First-principles data

## the reaction SiCl3CH3* → SiCl2CH3* + Cl* on Si-terminated Mo3Si(110)
harmonic transition-state theory on RPBE//rev-vdW-DF2 results
common logarithm of the rate constant of the back reaction in s⁻¹ per site, at 300 °C and unit coverages: 1.5
log₁₀ of the surface reaction probability per collision from the gas phase at 300 °C: -13.7

## O_B–V_N complex in free-standing monolayer h-BN
HSE06 results
remark: the same atoms are lower as another defect; not checked against measurements
binding energy (energy released on pairing) for neutral pair from neutral constituents: 6.52 eV

## product complex of the gas-phase reaction MoOCl4 + Si(OCH3)(OSiH3)3 → MoO(OSi(OSiH3)3)Cl3 + CH3Cl, singlet; second reactant: a molecular model of a methoxy group; surface modeled: silica
ωB97X-D3(BJ) results
r(C–Cl) for the bond made in the reaction: 1.78 Å
Mayer bond order of the new C–Cl bond made by the reaction: 0.94

## hcp Mg (P63/mmc, #194), (10-10) single crystal, transport along [-12-10], fully diffuse surface scattering (p = 0)
r²SCAN + a Boltzmann size-effect model results
remark: not checked against measurements
square-wire resistivity at 295 K and 5 nm linewidth: 20.5 μΩ cm
square-wire resistivity at 295 K and 10 nm linewidth: 12.7 μΩ cm
square-wire resistivity at 295 K and 20 nm linewidth: 8.64 μΩ cm

## reaction RuH2(PF3)4(g) + SiH3CH3(g) → RuSi(s) + 4 PF3(g) + 2 H2(g) + CH4(g)
CCSD(T) with measured sublimation enthalpies and rev-vdW-DF2's formation energy of the solid results
reaction enthalpy ΔH at T = 298 K: 0.63 eV

## Si2N2O with an amorphous structure, one N2 molecule, diffusion bottleneck of a single cell, ring with 6 Si, 5 N and 1 O, center 1.88 Å from the nearest atom of the guest-free host, shortest contact d(N–O) = 2.18 Å
transition-state theory on r²SCAN+rVV10 results
remark: not checked against measurements; a learned potential made the glass; for the intact gas, which may also react with the glass; uncertain by an order of magnitude or more; a real film may be far more permeable
log10 of that cell's dilute-gas permeability in mol/(m s Pa) at 25 °C: -71.2
log10 of that cell's dilute-gas permeability in mol/(m s Pa) at 200 °C: -50.7
log10 of that cell's dilute-gas permeability in mol/(m s Pa) at 400 °C: -40.3
log10 of that cell's dilute-gas permeability in mol/(m s Pa) at 900 °C: -29.6

## rutile MgF2 (P42/mnm), P on F's site
r2SCAN results
Bader charge of the P atom in charge state -2: -2.21 e

## amorphous Ga-Zn oxide (Ga:Zn = 1:2), Zn atom (bonded to 4 O; 3.74 Å from the defect) at an O vacancy (charge +2; the missing O was bonded to 2 Ga and 2 Zn; nearest metals Zn at 1.6 Å, Zn at 2.1 Å, Ga at 2.4 Å, Ga at 2.9 Å and Zn at 3.1 Å)
r2SCAN results
remark: not checked against measurements; a learned potential made the glass; includes a lasting rearrangement of the glass; without the cell's charged background, about 0.2 eV higher per unit of positive charge; with the core hole its sign may differ
Zn 1s XPS binding energy shift (initial-state approximation) referenced to the mean of all Zn sites in the defect-free film: -0.10 eV
Zn 1s BE shift (initial state only, same atom, defective minus pristine): -0.07 eV

## pair of neutral Fe and Y atoms in vacuum, stationary Y atom bombarded by Fe at the stated lab energy, classical treatment, repulsive wall only, lowest state found
scalar-relativistic r²SCAN results
remark: not checked against measurements
nuclear stopping cross section per target atom at a projectile energy of 163 eV: 275 eV Å²
nuclear stopping cross section per target atom at a projectile energy of 488 eV: 539 eV Å²
nuclear stopping cross section per target atom at a projectile energy of 1628 eV: 1030 eV Å²
nuclear stopping cross section per target atom at a projectile energy of 4884 eV: 1590 eV Å²

## cyclo[CH(SiI3)CHCHCHCH](a) → Cp(a) + SiI3(a) step on a CoSi2(111) slab with Si termination
harmonic transition-state theory on RPBE//rev-vdW-DF2 results
common logarithm of the rate constant of the back reaction in s⁻¹ per site, at 300 °C and unit coverages: -1.8
log₁₀ of the surface reaction probability per collision from the gas phase at 300 °C: -20.3

## Si, As in an interstitial position (As_i)
G₀W₀@r²SCAN + r²SCAN relaxation energies results
remark: a lower state may be missing; not converged with the cell's size; not checked against measurements
(+/0) charge transition level above the VBM: 0.57 eV
(0/-) charge transition level above the VBM: 1.02 eV

## the aqueous conversion of [WO2(C3H2O4)(OH)(H2O)]⁻ (distorted octahedral, singlet, ligand bound by 2 carboxyl O) to [WO2(C3H3O4)(OH)2(H2O)]⁻ (octahedral, singlet, ligand bound by 1 carboxyl O, protonated at carboxyl O), balanced by liquid water; ligand, in any protonation state: malonate
PBE0-D3(BJ)/SMD//B3LYP-D4 with no outer waters results
remark: not checked against measurements
standard Gibbs energy change (ΔG°, 25 °C): 10.5 kJ mol⁻¹